{"compound": "SnSTe", "space_group": "F-43m", "method": "HSE06", "remark": "doubtful", "calculated direct band gap [eV]": 0.483}
{"compound": "KRhSe2", "space_group": "R-3m", "system": "+2% uniaxial strain along [0001], other dimensions held", "method": "r²SCAN", "calculated direct band gap [eV]": 1.221}
{"compound": "C18H10S4", "space_group": "P-1", "system": "P = 6 GPa", "method": "SCC-DFTB+LJ (tight binding)", "calculated direct band gap [eV]": 0.791}
{"compound": "PN9", "space_group": "R-3", "method": "HSE06+D3", "calculated direct band gap [eV]": 4.369, "orientationally averaged effective hole mass (harmonic average) [m_e]": 4.290}
{"compound": "As4SO7", "space_group": "P-1", "system": "P = 1.5 GPa", "method": "sX-LDA", "calculated direct band gap [eV]": 3.637}
{"compound": "Bi3SbSeTe5", "space_group": "R3m", "method": "LDA", "calculated direct band gap [eV]": 0.174}
{"compound": "Ge2N2O", "space_group": "Cmc2_1", "system": "ε = +1.5% along [100], all other strain components zero", "method": "PBEsol", "calculated direct band gap [eV]": 2.683}
{"compound": "PbGe2Si5", "space_group": "Pmm2", "system": "+2.4% uniaxial strain along [001], other dimensions held", "method": "Hartree-Fock", "calculated direct band gap [eV]": 5.775}
{"compound": "LaBi4ScO9", "space_group": "Cm", "system": "keeping the LaY4ScO9 lattice", "method": "BEEF-vdW", "calculated direct band gap [eV]": 2.091}
{"compound": "C14H10N4O4", "space_group": "P-1", "method": "OFR2", "calculated direct band gap [eV]": 2.548}
{"compound": "Ca6SnSiNF", "space_group": "F-43m", "method": "r²SCAN", "calculated direct band gap [eV]": 0.383}
{"compound": "LuCuO2", "space_group": "R-3m", "method": "HISS+SOC", "calculated direct band gap [eV]": 4.659}
{"compound": "SrPbSn2O6", "space_group": "I-42m", "system": "-1.5% equibiaxial strain in (100)", "method": "LDA", "calculated direct band gap [eV]": 1.871}
{"compound": "MgCdZn4O6", "space_group": "Cm", "method": "mBJ", "calculated direct band gap [eV]": 2.581}
{"compound": "Ba4SrO5", "space_group": "I4/m", "method": "SCAN+rVV10", "calculated direct band gap [eV]": 2.432}
{"compound": "C5H3I2N", "space_group": "Fmm2", "system": "P = 3 GPa", "method": "rVV10", "calculated direct band gap [eV]": 2.910}
{"compound": "C6H6IN", "space_group": "P2_1/m", "method": "r²SCANh", "calculated direct band gap [eV]": 4.520}
{"compound": "palmierite-type Ba3Nb2O8", "space_group": "R-3m", "system": "P = 4.5 GPa", "method": "LDA", "calculated direct band gap [eV]": 4.720}
{"compound": "Li2O", "space_group": "Pnma", "system": "+3% biaxial strain in the (100) plane", "method": "GLLB-SC", "calculated direct band gap [eV]": 8.854}
{"compound": "NaBeP", "space_group": "P6_3/mmc", "method": "HSE06", "calculated direct band gap [eV]": 2.575}
{"compound": "AgCuHgSnTe4", "space_group": "I-4", "system": "-1.5% [100] uniaxial strain", "method": "HSE06", "calculated direct band gap [eV]": 0.238}
{"compound": "SnSiN2", "space_group": "Ima2", "system": "at 5 GPa", "method": "r²SCAN", "calculated direct band gap [eV]": 1.677}
{"compound": "Cd6HfO8", "space_group": "Fm-3m", "system": "P = 2 GPa", "method": "HSE12s", "calculated direct band gap [eV]": 1.890}
{"compound": "C34H16", "space_group": "P2_1/c", "system": "-1.5% equibiaxial strain in (001)", "method": "HSE06+D3", "calculated direct band gap [eV]": 2.054, "orientationally averaged effective hole mass (harmonic average) [m_e]": 2.738}